crystal, space group, case, method, remark, result
clean W(110), -, "bis(ethylbenzene)molybdenum adsorbed on a full inhibitor layer of bis(dimethylamino)dimethylsilane (bound by SiMe2(NMe2)2 → SiC4H12N* + C2H6N*; 1.3 per nm²), 1.48 nm² of surface per supercell", transition-state theory on r²SCAN+rVV10, not checked against measurements; a structure isn't fully relaxed; with estimated vibrations, Arrhenius activation energy of molecular desorption (250 °C) 0.70 eV; log10 of the prefactor of molecular desorption in s⁻¹ (250 °C) 18.4; log10 of the rate constant of molecular desorption in s⁻¹ (150 °C) 10.0; log10 of the rate constant of molecular desorption in s⁻¹ (250 °C) 11.7; log10 of the rate constant of molecular desorption in s⁻¹ (350 °C) 12.7
gaseous Mo(C4H6)(CO), -, name: (butadiene)(carbonyl)molybdenum, PBE0-D3(BJ)//ωB97X-D3(BJ), not checked against measurements, vertical ionization energy 6.83 eV; vertical electron affinity 0.75 eV
peroxide defect (q = +2) formed by hole self-trapping in amorphous In-Zn oxide with In:Zn = 2:1, -, "within a few Å of an O site at EV, initially d(O–In) = 2.02, 2.03 Å and d(O–Zn) = 2.34 Å, EF = EC, vs. defect-free film", HISS, "a learned potential made the glass; not checked against measurements, and a related check on crystals missed; one site in one model; includes a lasting rearrangement of the glass", formation energy (charge +2) 3.02 eV
dissociative electron attachment to gas-phase MoHF5 yielding MoHF4⁻ + F, -, -, B2GP-PLYP-D3(BJ)//ωB97X-D3(BJ), not checked against measurements, thermochemical threshold energy at 0 K 0.25 eV
gas-phase dissociative electron attachment e⁻ + ZnMe(SMe) → Zn(SMe)⁻ + CH3, -, -, B2GP-PLYP-D3(BJ)//ωB97X-D3(BJ), not checked against measurements, thermochemical threshold energy at 0 K 1.40 eV
dissociation of adsorbed CH3CH(CH2)OH into adsorbed CH3C(CH2)OH and H on Ni(111), -, -, rev-vdW-DF2, -, C-H distance in the transition state (breaking bond) 1.41 Å; magnitude of the transition state's imaginary frequency (rigid slab) 686 cm-1; net Bader charge on the adsorbate in the transition state -0.28 e; zero-point correction to the forward barrier -0.19 eV
bare alpha-Al2O3 (0001), -, "C atom (bonded to 3 H and C; C-C 1.49 Å) of intact adsorbed acetone, adsorbate coverage of 0.73 per nm²", PBEsol ΔSCF on r²SCAN+rVV10 geometries, "not checked against measurements; less sure, as electrons probably drifted into a level that the hole pulls down", core-level C 1s binding-energy shift (relative to C bonded to 3 H and C in gaseous acetone) 0.53 eV
reaction MoCp(CO)2(NO)* → Mo(CO)2(NO)* + (Cp)* on Mo(110), -, -, harmonic transition-state theory on optB88-vdW//rev-vdW-DF2, the same calculation in rev-vdW-DF2 missed its lab check on barriers; it probably has a faster way to split; DFT didn't follow the whole path, "log10 of the forward rate constant in s⁻¹ (200 °C) -14.2; log10 of the forward rate constant in s⁻¹ (300 °C) -9.3; log10 of the forward rate constant in s⁻¹ (400 °C) -5.9; log10 of the backward rate constant in s⁻¹ (300 °C, per site at unit coverages) -8.0; log10 of the reaction probability per collision from the gas (300 °C) 0.0"
"F/ZrSi2(021) adatom layer (Si-terminated substrate, axes c < a < b)", -, slab area 0.92 × 10⁻¹⁴ cm² per cell, optB88-vdW//rev-vdW-DF2, not checked against measurements; the surface itself rearranges; lies above a mixture of thinner and denser layers in rev-vdW-DF2, "mean formation energy per adsorbate (8.7 per nm², against F2(g)) -4.10 eV"
reaction AlH2(MeCp)* → AlH2* + (MeCp)* on Al/Sc-terminated Al3Sc(111), -, -, r²SCAN+rVV10//rev-vdW-DF2, the same calculation in rev-vdW-DF2 missed its lab check; DFT didn't follow the whole path, activation barrier from the adsorbed reactant 0.43 eV; energy of the transition state relative to the gas-phase reactant -1.53 eV
gas-phase TS for protolytic formation of Ru(NH2NH)F4 from RuF5 and N2H4 with release of HF, -, quartet path, ωB97X-D3(BJ), -, H-F distance (forming bond) 1.06 Å; H-F Mayer bond order (forming bond) 0.66
V(110) substrate with a pseudomorphic Mo coating, -, -, rev-vdW-DF2, the same calculation in r2SCAN+rVV10 missed its lab check on wetting, "energy per atom to add monolayer 1 from the unstrained bulk metal (negative if it wets) -0.05 eV; energy per atom to add monolayer 2 from the unstrained bulk metal 0.28 eV; energy per atom to add monolayer 3 from the unstrained bulk metal 0.18 eV; change in surface energy from the first monolayer, against the bulk metal -0.12 J/m²; binding energy per atom of the first monolayer against free atoms (positive if bound) 6.81 eV; energy per atom to bury the first monolayer under the substrate's top layer 0.08 eV"
MgPd5P, #123, -, r²SCAN with spin–orbit coupling + Boltzmann transport, the same calculation in r2SCAN missed its lab check, "electron mean free path at 295 K, as ρλ over the phonon-limited resistivity (along a) 17.0 nm; electron mean free path at 295 K, as ρλ over the phonon-limited resistivity (along c) 15.9 nm; current-weighted electron mean free path at 295 K (along a) 18.8 nm; current-weighted electron mean free path at 295 K (along c) 17.0 nm"
CH3F on Co(0001), -, -, rev-vdW-DF2, -, zero-point energy change on adsorption 0.02 eV; net Bader charge on the adsorbate -0.04 e; work function change on adsorption (one adsorbate per 0.85 nm²) -0.68 eV; highest harmonic wavenumber of the adsorbate 3048 cm-1
amorphous In-Ga-Zn-O (In:Ga:Zn = 1:3:2), -, "O atom (bonded to 1 Ga and 2 Zn; 3.32 Å from the defect) at interstitial H (charge -1; as a hydroxyl; nearest metals Zn at 2.4 Å, Zn at 2.5 Å, Zn at 2.8 Å, In at 2.9 Å and Ga at 2.9 Å)", HSE06 on r²SCAN geometries, "such values missed their lab check; a learned potential made the glass; metals trap two of the electrons, and in HSE06 such forms are almost never as stable as charge +1", quadrupole coupling C_Q of ¹⁷O 3.79 MHz
an O vacancy with added H near the interface of orthorhombic Hf0.5Zr0.5O2(100) on amorphous SiO2, -, 0.7 Å into the orthorhombic Hf0.5Zr0.5O2 from interface 1, HSE06, one site in one model; a metastable level; the passivant doesn't stay bonded at the defect; its depth differs with its charge; this method missed its lab check, transition level above valence band of orthorhombic Hf0.5Zr0.5O2 (+2/+1) 1.93 eV